DFT results

formula	symmetry	functional	bulk modulus B [GPa]
Al4V	Cm, No. 8	DFT-r2SCAN	102
ZrHf2LuN5	Cm, No. 8	DFT-r2SCAN	148
ZrSi2-type HfGe2	-	DFT-r2SCAN	121
Al7Ga2	R-3m, No. 166	DFT-r2SCAN	85
AlRh3	I4/mmm, No. 139	DFT-r2SCAN	241
SrNaP	P-62m, No. 189	r²SCAN+rVV10	42
InSbO2F4	P21/c, No. 14	r²SCAN+rVV10	65
AlYCaGeO6	Ibca, No. 73	DFT-r2SCAN	144
KSr2YPtZn3	P3m1	DFT-r2SCAN	21
Pb2(PO4)I	P21/c	DFT-r2SCAN	28
In2Se2S	I41md, No. 109	r²SCAN+rVV10	20
HfY2SrSe6	C2/m, No. 12	r²SCAN+rVV10	35